Computed values

* a-ZrO2 covered by largely disordered AlPd, with 7 interfacial O atoms per nm²: r2SCAN (remark: a learned potential made the glass) electrode work function (WF) after interface cleavage 5.193 eV
* P63/mmc Mg(10-10) on C2/c BeP2(11-1): r²SCAN+rVV10 (remark: this method failed a lab check: work of separation) W_sep 1.09 J/m2
* cadmium tin arsenide (100)/zinc tin arsenide (100) heterostructure, lattice match 3: HSE06 (remark: not checked against measurements) hole barrier from CdSnAs2 into ZnSnAs2 -0.02 eV, electron barrier from ZnSnAs2 into CdSnAs2 -0.49 eV
* P42/mnm ZnSb2O6(101) on R-3c Al2O3(01-12): r²SCAN+rVV10 W_sep 1.54 J/m2, closest atomic contact across the interface 1.78 Å, interface dipole 0.98 eV
* cubic cadmium sulfide (110) with a Pd3Sn(110) overlayer: r²SCAN+rVV10 (remark: this method failed a lab check: work of separation) W_sep 1.50 J/m2
* Ca3GeO(001) with a VIr3(110) overlayer: r²SCAN+rVV10 (remark: this method failed a lab check: work of separation) W_sep 2.52 J/m2
* a-ZrO2 covered by crystalline MoTiC2, with 4.5 interfacial O atoms per nm²: r²SCAN with HSE06 band edges (remark: a learned potential made the glass; doubtful) p-type barrier height 4.06 eV
* hexagonal niobium nitride (10-10) on top of monoclinic alumina(100): r²SCAN+rVV10 with HSE06 band edges (remark: this method failed a lab check: a barrier's change between two metals on one substrate) n-type barrier height 3.84 eV, p-type barrier height 2.80 eV